Computed values

- a-InGaZnO4 model prepared by cooling at 3 K/ps, O atom (bonded to 1 Ga and 2 Zn; 3.97 Å from the defect) at an O vacancy holding two H (charge +2; as one H on metal and a hydroxyl; the missing O was bonded to 2 In and 1 Ga; nearest metals Ga at 1.9 Å, In at 2.0 Å, In at 2.3 Å, Ga at 3.3 Å and Zn at 3.6 Å): r²SCAN (remark: such values missed their lab check; a learned potential made the glass) ¹⁷O NMR quadrupolar coupling parameter C_Q 4.72 MHz, η (EFG) 0.59
- amorphous In-Ga mixed oxide with a molar In-to-Ga ratio of 1:5, O atom (bonded to 1 In and 2 Ga at 1.86 to 2.25 Å), defect-free quenched configuration #1: HSE06 on r2SCAN geometries (remark: such values missed their lab check; a learned potential made the glass) ¹⁷O NMR quadrupolar coupling parameter C_Q 4.13 MHz
- amorphous In-Ga-Zn-O (In:Ga:Zn = 5:1:3), O atom (bonded to 2 In and 1 Ga at 1.83 to 2.21 Å), defect-free quenched configuration #3: r²SCAN (remark: such values missed their lab check; a learned potential made the glass) ¹⁷O NMR quadrupolar coupling parameter C_Q 2.56 MHz, η (EFG) 0.86
- amorphous In-Ga-Zn-O (In:Ga:Zn = 3:1:1), O atom (bonded to 2 In, 1 Ga and 1 Zn at 1.99 to 2.18 Å), defect-free quenched configuration #1: HSE06 on r2SCAN geometries (remark: such values missed their lab check; a learned potential made the glass) ¹⁷O NMR quadrupolar coupling parameter C_Q 2.52 MHz
- amorphous In-Ga mixed oxide with a molar In-to-Ga ratio of 1:1, O atom (bonded to 1 In and 2 Ga at 1.83 to 2.11 Å), defect-free quenched configuration #1: LAK on r2SCAN geometries (remark: such values missed their lab check; a learned potential made the glass) ¹⁷O NMR quadrupolar coupling parameter C_Q 5.38 MHz
- amorphous In-Ga-Zn-O (In:Ga:Zn = 1:1:4), O atom (bonded to 2 In and 1 Ga; 3.14 Å from the defect) at an O vacancy (charge +2; the missing O was bonded to 1 In, 1 Ga and 1 Zn; nearest metals Ga at 1.9 Å, In at 2.1 Å, Zn at 2.3 Å, Zn at 3.2 Å and Zn at 3.3 Å): LAK on r2SCAN geometries (remark: such values missed their lab check; a learned potential made the glass; includes a lasting rearrangement of the glass) ¹⁷O NMR quadrupolar coupling parameter C_Q 4.69 MHz
- amorphous In-Ga-Zn-O (In:Ga:Zn = 1:1:2), O atom (neighbours Ga at 1.78 Å (which has 3 O), Zn at 1.96 Å (4 O), Zn at 2.02 Å (4 O); 3.41 Å from the defect) at an O vacancy (charge +2; the missing O was bonded to 1 In, 1 Ga and 2 Zn; nearest metals Zn at 2.4 Å, In at 2.5 Å, Zn at 2.7 Å, Zn at 2.9 Å and Ga at 3.0 Å): LAK on r2SCAN geometries (remark: such values missed their lab check; a learned potential made the glass; includes a lasting rearrangement of the glass) ¹⁷O NMR quadrupolar coupling parameter C_Q 4.43 MHz, η (EFG) 0.65
- amorphous In-Zn mixed oxide with a molar In-to-Zn ratio of 1:3, O atom (bonded to 1 In and 3 Zn at 2.02 to 2.17 Å) (the lower in coupling of 2 such), defect-free quenched configuration #4: r²SCAN (remark: such values missed their lab check; a learned potential made the glass) ¹⁷O NMR quadrupolar coupling parameter C_Q -0.57 MHz, η (EFG) 0.74
- amorphous In-Ga-Zn oxide (In:Ga:Zn = 1:3:6), O atom (neighbours Ga at 1.79 Å (which has 4 O), Zn at 1.96 Å (3 O), In at 2.14 Å (5 O); 2.43 Å from the defect) at interstitial H (charge -1; as H on metal; nearest metals Zn at 1.7 Å, In at 1.8 Å, In at 2.7 Å, Zn at 3.3 Å and In at 3.4 Å): r²SCAN (remark: such values missed their lab check; a learned potential made the glass; usually not the lowest form at this charge) ¹⁷O NMR quadrupolar coupling parameter C_Q 5.16 MHz, η (EFG) 0.65
- amorphous In-Ga-Zn-O (In:Ga:Zn = 2:1:1), O atom (bonded to 3 In and 1 Zn; 3.22 Å from the defect) at an O vacancy (charge 0; the missing O was bonded to 3 In and 1 Zn; nearest metals Zn at 1.7 Å, In at 2.1 Å, In at 2.1 Å, In at 2.6 Å and In at 3.5 Å): HSE06 on r2SCAN geometries (remark: such values missed their lab check; a learned potential made the glass) ¹⁷O NMR quadrupolar coupling parameter C_Q 2.75 MHz
- amorphous In-Ga-Zn oxide (In:Ga:Zn = 10:1:1), O atom (bonded to 3 In and 1 Ga at 2.10 to 2.17 Å), defect-free, quenched sample 2: r2SCAN with semicore states (remark: such values missed their lab check; a learned potential made the glass) ¹⁷O NMR quadrupolar coupling parameter C_Q 2.25 MHz
- amorphous Ga-Zn oxide (Ga:Zn = 1:2), O atom (bonded to 4 Zn; 3.81 Å from the defect) at interstitial H (charge -1; as a hydroxyl; nearest metals Ga at 2.3 Å, Zn at 2.4 Å, Ga at 2.7 Å, Ga at 2.8 Å and Zn at 2.9 Å): HSE06 on r2SCAN geometries (remark: such values missed their lab check; a learned potential made the glass; metals trap two of the electrons, and in HSE06 such forms are almost never as stable as charge +1) ¹⁷O NMR quadrupolar coupling parameter C_Q -2.78 MHz